| Compound | System | Functional | max. MoCl<sub>2</sub> restoring force [eV/Å] | Increase in MoCl<sub>2</sub> height at maximum force F<sub>max</sub> [Å] | Ejection angle from the surface normal as the MoCl<sub>2</sub> clears the surface [degrees] | Lateral center-of-mass kinetic energy of MoCl<sub>2</sub> upon detachment from the surface [eV] | KE_rot + KE_vib of MoCl<sub>2</sub> as it clears the surface [eV] | Kinetic energy of the substrate when the MoCl<sub>2</sub> group clears the surface [eV] |
|---|---|---|---|---|---|---|---|---|
| initially adsorbate-free Mo(110) slab with Cl added at an areal density of 4.8 nm⁻² | recoil ejection of MoCl2 from the surface, kick along the outward normal to the group MoCl2 as a whole with ligands that it shared with its neighbours, which has 10 Mo-Mo and 4 Cl-Mo bonds to the surface and whose Mo lies 1.82 Å below the highest atom, 0.84 nm² cell at 0 K, one trajectory after a recoil of 9.885 eV | r2SCAN molecular dynamics | 4.85 | 0.860 | 13 | 0.02 | 0.30 | 0.62 |